First-principles data

Within transition-state theory with Eckart tunneling on ωB97M-V//ωB97X-D3(BJ), the gas-phase abstraction Co(acac)2 + H → Co(CH3C(O)CHC(CH2)O)(acac) + H2 (acac: acetylacetonate) (remark: not checked against measurements) is found to have a log10 of the rate constant in cm³ molecule⁻¹ s⁻¹ (100 °C, high-pressure limit) of -14.4, a log10 of the rate constant in cm³ molecule⁻¹ s⁻¹ (200 °C, high-pressure limit) of -13.6, a log10 of the rate constant in cm³ molecule⁻¹ s⁻¹ (300 °C, high-pressure limit) of -13.0 and a log10 of the rate constant in cm³ molecule⁻¹ s⁻¹ (400 °C, high-pressure limit) of -12.6.
the gas-phase protolysis Rh(cod)Cp + N2H4 → Rh(NH2NH)(cod) + CpH (cod: 1,5-cyclooctadiene) was studied in transition-state theory with Eckart tunneling on PW6B95-D3(BJ)//ωB97X-D3(BJ) (remark: the same calculation in ωB97M-V missed its lab check on rates), where its log10 of the rate constant in cm³ molecule⁻¹ s⁻¹ (100 °C, high-pressure limit) equals -33.9, its log10 of the rate constant in cm³ molecule⁻¹ s⁻¹ (200 °C, high-pressure limit) equals -29.8, its log10 of the rate constant in cm³ molecule⁻¹ s⁻¹ (300 °C, high-pressure limit) equals -27.2 and its log10 of the rate constant in cm³ molecule⁻¹ s⁻¹ (400 °C, high-pressure limit) equals -25.3.
Within transition-state theory with Eckart tunneling on r2SCAN-D4//ωB97X-D3(BJ), the gas-phase reaction Si(CH3)3(NHSi(CH3)3) + Si(NH2)4 → Si(CH3)3(NH2) + Si(CH3)3(NHSi(NH2)3) (second reactant: a molecular model of an amino group; surface modeled: silicon nitride) (remark: not checked against measurements; part of the path wasn't followed, so the barrier may be higher) is found to have a log10 of the rate constant in cm³ molecule⁻¹ s⁻¹ (100 °C, high-pressure limit) of -35.4, a log10 of the rate constant in cm³ molecule⁻¹ s⁻¹ (200 °C, high-pressure limit) of -31.6, a log10 of the rate constant in cm³ molecule⁻¹ s⁻¹ (300 °C, high-pressure limit) of -29.1 and a log10 of the rate constant in cm³ molecule⁻¹ s⁻¹ (400 °C, high-pressure limit) of -27.3.
Within transition-state theory with Eckart tunneling on PBE0-D3(BJ)//ωB97X-D3(BJ), the gas-phase reaction of Co(CO)₃ with Si₂H₆ giving the oxidative-addition product Co(SiH₃)₂(CO)₃ (remark: the same calculation in ωB97M-V missed its lab check on rates; overstated, as the saddle lies below the reactants; may be far slower at low pressure) is found to have a log10 of the rate constant in cm³ molecule⁻¹ s⁻¹ (100 °C, high-pressure limit) of -10.9, a log10 of the rate constant in cm³ molecule⁻¹ s⁻¹ (200 °C, high-pressure limit) of -11.6, a log10 of the rate constant in cm³ molecule⁻¹ s⁻¹ (300 °C, high-pressure limit) of -12.0 and a log10 of the rate constant in cm³ molecule⁻¹ s⁻¹ (400 °C, high-pressure limit) of -12.3.
the gas-phase abstraction Nb((CH3)3CN)(N(CH3)2)3 + H → Nb((CH3)3CN)(CH3NCH2)(N(CH3)2)2 + H2 was studied in transition-state theory with Eckart tunneling on PBE0-D3(BJ)//ωB97X-D3(BJ) (remark: not checked against measurements), where its log10 of the rate constant in cm³ molecule⁻¹ s⁻¹ (100 °C, high-pressure limit) equals -10.4, its log10 of the rate constant in cm³ molecule⁻¹ s⁻¹ (200 °C, high-pressure limit) equals -10.4, its log10 of the rate constant in cm³ molecule⁻¹ s⁻¹ (300 °C, high-pressure limit) equals -10.3 and its log10 of the rate constant in cm³ molecule⁻¹ s⁻¹ (400 °C, high-pressure limit) equals -10.3.
the gas-phase reaction Hf(CH3O)3Cp + SiH3NHSiH3 → Hf(N(SiH3)2)(CH3O)2Cp + CH3OH (second reactant: a molecular model of an imide bridge; surface modeled: silicon nitride) was studied in transition-state theory with Eckart tunneling on PBE0-D3(BJ)//ωB97X-D3(BJ) (remark: not checked against measurements), where its log10 of the rate constant in cm³ molecule⁻¹ s⁻¹ (100 °C, high-pressure limit) equals -20.4, its log10 of the rate constant in cm³ molecule⁻¹ s⁻¹ (200 °C, high-pressure limit) equals -19.6, its log10 of the rate constant in cm³ molecule⁻¹ s⁻¹ (300 °C, high-pressure limit) equals -19.1 and its log10 of the rate constant in cm³ molecule⁻¹ s⁻¹ (400 °C, high-pressure limit) equals -18.7.
Within transition-state theory with Eckart tunneling on ωB97M-V//ωB97X-D3(BJ), the gas-phase reaction of Co(CH₂CHCH₂)(CO)₂ with H₂ giving the oxidative-addition product CoH₂(CH₂CHCH₂)(CO)₂ (remark: this method missed its lab check on rates; may be far slower at low pressure) is found to have a log10 of the rate constant in cm³ molecule⁻¹ s⁻¹ (100 °C, high-pressure limit) of -16.3, a log10 of the rate constant in cm³ molecule⁻¹ s⁻¹ (200 °C, high-pressure limit) of -15.4, a log10 of the rate constant in cm³ molecule⁻¹ s⁻¹ (300 °C, high-pressure limit) of -14.8 and a log10 of the rate constant in cm³ molecule⁻¹ s⁻¹ (400 °C, high-pressure limit) of -14.4.
the gas-phase abstraction pathway from HfF₄ + CH₃ to HfF₃ + CH₃F was studied in transition-state theory with Eckart tunneling on CCSD(T)//ωB97X-D3(BJ) (remark: not checked against measurements; strong spin-orbit coupling is left out; its basis overbinds saddles with such heavy atoms, so the barrier is probably too low), where its log10 of the rate constant in cm³ molecule⁻¹ s⁻¹ (100 °C, high-pressure limit) equals -43.3, its log10 of the rate constant in cm³ molecule⁻¹ s⁻¹ (200 °C, high-pressure limit) equals -36.7, its log10 of the rate constant in cm³ molecule⁻¹ s⁻¹ (300 °C, high-pressure limit) equals -32.4 and its log10 of the rate constant in cm³ molecule⁻¹ s⁻¹ (400 °C, high-pressure limit) equals -29.3.
Within transition-state theory with Eckart tunneling on r2SCAN-D4//ωB97X-D3(BJ), the protonolysis reaction ZrF₄(g) + HI(g) → ZrF₃I(g) + HF(g) (remark: the same calculation in ωB97M-V missed its lab check on rates) is found to have a log10 of the rate constant in cm³ molecule⁻¹ s⁻¹ (100 °C, high-pressure limit) of -15.7, a log10 of the rate constant in cm³ molecule⁻¹ s⁻¹ (200 °C, high-pressure limit) of -15.0, a log10 of the rate constant in cm³ molecule⁻¹ s⁻¹ (300 °C, high-pressure limit) of -14.5 and a log10 of the rate constant in cm³ molecule⁻¹ s⁻¹ (400 °C, high-pressure limit) of -14.2.
Within transition-state theory with Eckart tunneling on PBE0-D3(BJ)//ωB97X-D3(BJ), the gas-phase reaction Al(CH3CH(CH3)O)(CH3)2 + Si(OOH)(OSiH3)3 → Al(OOSi(OSiH3)3)(CH3CH(CH3)O)(CH3) + CH4 (second reactant: a molecular model of a hydroperoxide; surface modeled: silica) (remark: not checked against measurements; another of the model's groups binds in the highest saddle, which may lie too low; overstated, as the saddle lies below the reactants) is found to have a log10 of the rate constant in cm³ molecule⁻¹ s⁻¹ (100 °C, high-pressure limit) of -14.9, a log10 of the rate constant in cm³ molecule⁻¹ s⁻¹ (200 °C, high-pressure limit) of -15.8, a log10 of the rate constant in cm³ molecule⁻¹ s⁻¹ (300 °C, high-pressure limit) of -16.3 and a log10 of the rate constant in cm³ molecule⁻¹ s⁻¹ (400 °C, high-pressure limit) of -16.6.
the gas-phase silylation reaction MoF₆ + Si₂H₆ → Mo(SiH₃)F₅ + SiH₃F was studied in transition-state theory with Eckart tunneling on ωB97M-V//ωB97X-D3(BJ) (remark: not checked against measurements), where its log10 of the rate constant in cm³ molecule⁻¹ s⁻¹ (100 °C, high-pressure limit) equals -37.8, its log10 of the rate constant in cm³ molecule⁻¹ s⁻¹ (200 °C, high-pressure limit) equals -32.9, its log10 of the rate constant in cm³ molecule⁻¹ s⁻¹ (300 °C, high-pressure limit) equals -29.6 and its log10 of the rate constant in cm³ molecule⁻¹ s⁻¹ (400 °C, high-pressure limit) equals -27.3.
Within transition-state theory with Eckart tunneling on PW6B95-D3(BJ)//ωB97X-D3(BJ), the gas-phase reaction RuCp2 + SiCl(OSiH3)3 → RuCpCl + Si(OSiH3)3(cyclo[CHCHCHCHCH]) (second reactant: a molecular model of a chloride; surface modeled: silica) (remark: not checked against measurements) is found to have a log10 of the rate constant in cm³ molecule⁻¹ s⁻¹ (100 °C, high-pressure limit) of -46.9, a log10 of the rate constant in cm³ molecule⁻¹ s⁻¹ (200 °C, high-pressure limit) of -40.5, a log10 of the rate constant in cm³ molecule⁻¹ s⁻¹ (300 °C, high-pressure limit) of -36.3 and a log10 of the rate constant in cm³ molecule⁻¹ s⁻¹ (400 °C, high-pressure limit) of -33.3.
Within transition-state theory with Eckart tunneling on PW6B95-D3(BJ)//ωB97X-D3(BJ), the ligand redistribution PtCl₂(CO)₂(g) + Zn(C₂H₅)₂(g) → Pt(C₂H₅)Cl(CO)₂(g) + Zn(C₂H₅)Cl(g) (remark: not checked against measurements) is found to have a log10 of the rate constant in cm³ molecule⁻¹ s⁻¹ (100 °C, high-pressure limit) of -18.7, a log10 of the rate constant in cm³ molecule⁻¹ s⁻¹ (200 °C, high-pressure limit) of -18.1, a log10 of the rate constant in cm³ molecule⁻¹ s⁻¹ (300 °C, high-pressure limit) of -17.7 and a log10 of the rate constant in cm³ molecule⁻¹ s⁻¹ (400 °C, high-pressure limit) of -17.4.
the gas-phase abstraction Ru(dmbd)(CO)3 + OH → Ru(CH3C(CH2)C(CH2)CH2)(CO)3 + H2O (dmbd: 2,3-dimethylbutadiene) was studied in transition-state theory with Eckart tunneling on PW6B95-D3(BJ)//ωB97X-D3(BJ) (remark: not checked against measurements), where its log10 of the rate constant in cm³ molecule⁻¹ s⁻¹ (100 °C, high-pressure limit) equals -11.5, its log10 of the rate constant in cm³ molecule⁻¹ s⁻¹ (200 °C, high-pressure limit) equals -11.8, its log10 of the rate constant in cm³ molecule⁻¹ s⁻¹ (300 °C, high-pressure limit) equals -11.9 and its log10 of the rate constant in cm³ molecule⁻¹ s⁻¹ (400 °C, high-pressure limit) equals -12.0.
the gas-phase reaction Hf(CH3)2Cp2 + B(OH)(OSiH3)2 → Hf(OB(OSiH3)2)(CH3)Cp2 + CH4 (second reactant: a molecular model of boron's hydroxyl; surface modeled: silica) was studied in transition-state theory with Eckart tunneling on PW6B95-D3(BJ)//ωB97X-D3(BJ) (remark: not checked against measurements), where its log10 of the rate constant in cm³ molecule⁻¹ s⁻¹ (100 °C, high-pressure limit) equals -19.9, its log10 of the rate constant in cm³ molecule⁻¹ s⁻¹ (200 °C, high-pressure limit) equals -19.4, its log10 of the rate constant in cm³ molecule⁻¹ s⁻¹ (300 °C, high-pressure limit) equals -19.1 and its log10 of the rate constant in cm³ molecule⁻¹ s⁻¹ (400 °C, high-pressure limit) equals -18.8.
the gas-phase oxidative addition MoCp2 + H2O → MoHCp2(OH) was studied in transition-state theory with Eckart tunneling on ωB97M-V//ωB97X-D3(BJ) (remark: this method missed its lab check on rates; needs a change of spin, so may be far slower; may be far slower at low pressure), where its log10 of the rate constant in cm³ molecule⁻¹ s⁻¹ (100 °C, singlet path, high-pressure limit) equals -22.8, its log10 of the rate constant in cm³ molecule⁻¹ s⁻¹ (200 °C, singlet path, high-pressure limit) equals -21.0, its log10 of the rate constant in cm³ molecule⁻¹ s⁻¹ (300 °C, singlet path, high-pressure limit) equals -19.8 and its log10 of the rate constant in cm³ molecule⁻¹ s⁻¹ (400 °C, singlet path, high-pressure limit) equals -18.8.
Within transition-state theory with Eckart tunneling on r2SCAN-D4//ωB97X-D3(BJ), the gas-phase reaction Si(CH3)3(N(CH3)2) + SiF(OSiH3)3 → SiF(CH3)3 + Si(OSiH3)3(N(CH3)2) (second reactant: a molecular model of a fluoride; surface modeled: silica) (remark: not checked against measurements) is found to have a log10 of the rate constant in cm³ molecule⁻¹ s⁻¹ (100 °C, high-pressure limit) of -29.6, a log10 of the rate constant in cm³ molecule⁻¹ s⁻¹ (200 °C, high-pressure limit) of -27.1, a log10 of the rate constant in cm³ molecule⁻¹ s⁻¹ (300 °C, high-pressure limit) of -25.5 and a log10 of the rate constant in cm³ molecule⁻¹ s⁻¹ (400 °C, high-pressure limit) of -24.3.
the gas-phase reaction HfCpCl3 + Si(OH)(CH3)(OSiH3)2 → Hf(OSi(CH3)(OSiH3)2)CpCl2 + HCl (second reactant: a molecular model of a silanol beside a methyl; surface modeled: a low-k organosilicate) was studied in transition-state theory with Eckart tunneling on r2SCAN-D4//ωB97X-D3(BJ) (remark: not checked against measurements; overstated, as the saddle lies below the reactants), where its log10 of the rate constant in cm³ molecule⁻¹ s⁻¹ (100 °C, high-pressure limit) equals -16.9, its log10 of the rate constant in cm³ molecule⁻¹ s⁻¹ (200 °C, high-pressure limit) equals -17.2, its log10 of the rate constant in cm³ molecule⁻¹ s⁻¹ (300 °C, high-pressure limit) equals -17.3 and its log10 of the rate constant in cm³ molecule⁻¹ s⁻¹ (400 °C, high-pressure limit) equals -17.3.
Within transition-state theory with Eckart tunneling on PBE0-D3(BJ)//ωB97X-D3(BJ), the ligand redistribution SiH₂I₂(g) + SiH₂Cl₂(g) → SiHClI₂(g) + SiH₃Cl(g) (remark: not checked against measurements) is found to have a log10 of the rate constant in cm³ molecule⁻¹ s⁻¹ (100 °C, high-pressure limit) of -36.5, a log10 of the rate constant in cm³ molecule⁻¹ s⁻¹ (200 °C, high-pressure limit) of -31.9, a log10 of the rate constant in cm³ molecule⁻¹ s⁻¹ (300 °C, high-pressure limit) of -28.9 and a log10 of the rate constant in cm³ molecule⁻¹ s⁻¹ (400 °C, high-pressure limit) of -26.8.
the gas-phase reaction MoO2Br2 + SiH(NH2)3 → MoH(O)(OSi(NH2)3)Br2 (second reactant: a molecular model of a hydride on nitride; surface modeled: silicon nitride) was studied in transition-state theory with Eckart tunneling on PBE0-D3(BJ)//ωB97X-D3(BJ) (ωB97X-V for some structures) (remark: not checked against measurements; another of the model's groups binds in the highest saddle, which may lie too low), where its log10 of the rate constant in cm³ molecule⁻¹ s⁻¹ (100 °C, high-pressure limit) equals -18.2, its log10 of the rate constant in cm³ molecule⁻¹ s⁻¹ (200 °C, high-pressure limit) equals -17.8, its log10 of the rate constant in cm³ molecule⁻¹ s⁻¹ (300 °C, high-pressure limit) equals -17.6 and its log10 of the rate constant in cm³ molecule⁻¹ s⁻¹ (400 °C, high-pressure limit) equals -17.4.
the gas-phase reaction HfI4 + Si(NH2)4 → Hf(NH2)I3 + SiI(NH2)3 (second reactant: a molecular model of an amino group; surface modeled: silicon nitride) was studied in transition-state theory with Eckart tunneling on PBE0-D3(BJ)//ωB97X-D3(BJ) (remark: not checked against measurements; the pair has a much lower bound form, so the molecule may stay on the site instead; another of the model's groups binds in the highest saddle, which may lie too low; overstated, as the saddle lies below the reactants; the pair may be trapped as a complex), where its log10 of the rate constant in cm³ molecule⁻¹ s⁻¹ (100 °C, high-pressure limit) equals -11.1, its log10 of the rate constant in cm³ molecule⁻¹ s⁻¹ (200 °C, high-pressure limit) equals -10.2, its log10 of the rate constant in cm³ molecule⁻¹ s⁻¹ (300 °C, high-pressure limit) equals -10.8 and its log10 of the rate constant in cm³ molecule⁻¹ s⁻¹ (400 °C, high-pressure limit) equals -11.5.
Within transition-state theory with Eckart tunneling on PBE0-D3(BJ)//ωB97X-D3(BJ) (ωB97X-V for some structures), the gas-phase silylation reaction MoOCl₄ + SiH₄ → MoO(SiH₃)Cl₃ + HCl (remark: not checked against measurements) is found to have a log10 of the rate constant in cm³ molecule⁻¹ s⁻¹ (100 °C, high-pressure limit) of -27.7, a log10 of the rate constant in cm³ molecule⁻¹ s⁻¹ (200 °C, high-pressure limit) of -24.5, a log10 of the rate constant in cm³ molecule⁻¹ s⁻¹ (300 °C, high-pressure limit) of -22.4 and a log10 of the rate constant in cm³ molecule⁻¹ s⁻¹ (400 °C, high-pressure limit) of -20.9.
the gas-phase reaction SiCl(CH3)3 + SiF(OH)(OSiH3)2 → Si(CH3)3(OSiF(OSiH3)2) + HCl (second reactant: a molecular model of a silanol beside a fluoride; surface modeled: silica) was studied in transition-state theory with Eckart tunneling on PBE0-D3(BJ)//ωB97X-D3(BJ) (remark: not checked against measurements), where its log10 of the rate constant in cm³ molecule⁻¹ s⁻¹ (100 °C, high-pressure limit) equals -31.7, its log10 of the rate constant in cm³ molecule⁻¹ s⁻¹ (200 °C, high-pressure limit) equals -28.6, its log10 of the rate constant in cm³ molecule⁻¹ s⁻¹ (300 °C, high-pressure limit) equals -26.5 and its log10 of the rate constant in cm³ molecule⁻¹ s⁻¹ (400 °C, high-pressure limit) equals -25.0.
Within transition-state theory with Eckart tunneling on PBE0-D3(BJ)//ωB97X-D3(BJ), the gas-phase protolysis ZnCl2 + HI → ZnClI + HCl (remark: the same calculation in ωB97M-V missed its lab check on rates) is found to have a log10 of the rate constant in cm³ molecule⁻¹ s⁻¹ (100 °C, high-pressure limit) of -10.6, a log10 of the rate constant in cm³ molecule⁻¹ s⁻¹ (200 °C, high-pressure limit) of -10.9, a log10 of the rate constant in cm³ molecule⁻¹ s⁻¹ (300 °C, high-pressure limit) of -11.0 and a log10 of the rate constant in cm³ molecule⁻¹ s⁻¹ (400 °C, high-pressure limit) of -11.1.